Simulation summary

Ga2BaSeSTe2 (space group Ama2); PBEsol+D3(BJ); electron effective mass m*: 0.38 m0
ordered Ga0.25Sc0.5Al0.25N (space group Pmmm); r2SCAN+SOC; electron effective mass m*: 0.28 m0
GaLaOTe2 (space group Pca2_1); r2SCAN+D3(BJ)-ATM; electron effective mass m*: 0.65 m0
AlGa4In2P7 (space group Imm2); PBEsol; electron effective mass m*: 0.28 m0
SnPb4Se2Te3 (space group R3m); r²SCAN (remark: doubtful); electron effective mass m*: 0.15 m0
PbRhTa (space group F-43m); r²SCAN; electron effective mass m*: 0.29 m0
ZrPbS3Se (space group Cmc21); r2SCAN+D3(BJ); electron effective mass m*: 0.62 m0
GaLaSe2 (space group Pmn2_1); TASK; electron effective mass m*: 0.51 m0
GaB3As2PSb (space group Cm); HSE12s; electron effective mass m*: 0.30 m0
PdCs2Se2 (space group Immm); r²SCAN; electron effective mass m*: 1.00 m0
Mg3Nb2O8 (space group C2/m); MVS (remark: doubtful); electron effective mass m*: 2.57 m0
BiGaO3 (space group R-3); SG4; electron effective mass m*: 0.96 m0
ZrCu2Cl6 (space group R3); HSE06+D3(BJ) (remark: doubtful); electron effective mass m*: 3.20 m0
SnBiAgS4 (space group Imma); r²SCAN; electron effective mass m*: 0.31 m0
La4O4TeS (space group Cmmm); PBEsol; electron effective mass m*: 0.66 m0
GaNaGe (space group P6_3/mmc); PBEsol; electron effective mass m*: 0.31 m0
Zn2InPN4 (space group Pmn21); r2SCAN+D4; electron effective mass m*: 0.26 m0
ordered ZnSe0.5Te0.5 (space group Pmn2_1); LDA; electron effective mass m*: 0.07 m0
CuAu2PS4 (space group I-4); r2SCAN+D3(BJ); electron effective mass m*: 0.15 m0
BaAlSnH (space group P3m1); PBEsol; electron effective mass m*: 0.40 m0
Sn2CsF5 (space group I4/mmm); r²SCAN (remark: doubtful); electron effective mass m*: 0.43 m0
BaSbBiO6 (space group P312); r2SCAN+D3(BJ)-ATM; electron effective mass m*: 0.51 m0
Sr2F2ClBr (space group P4mm); WC; electron effective mass m*: 0.42 m0
Pb3SrS4 (space group Cmmm); PBEsol (remark: doubtful); electron effective mass m*: 0.16 m0
ordered ZnS0.2Se0.8 (space group I-4); PBEsol+D3(BJ); electron effective mass m*: 0.10 m0
TiZrHfTeS5 (space group P1); r2SCAN+D3(BJ) (remark: doubtful); electron effective mass m*: 0.68 m0
MgAl2Se4 (space group Fd-3m); r²SCAN; electron effective mass m*: 0.36 m0
Pb2ZnI6 (space group C2/m); r2SCAN+rVV10; electron effective mass m*: 0.47 m0
LiKMoO4 (space group I-4); r²SCAN; electron effective mass m*: 3.16 m0
Y2Se3 (yttrium(III) selenide) (space group R-3c); MVS; electron effective mass m*: 0.89 m0
AgZnAsO4 (space group Cmcm); MS-B86bl; electron effective mass m*: 0.27 m0
SnCsFBr2 (space group P2_1/m); WC; electron effective mass m*: 0.48 m0